compound	symmetry	functional	atomic volume [Å³ per atom]
ordered W0.75Mo0.25O2	P2	r2SCAN	11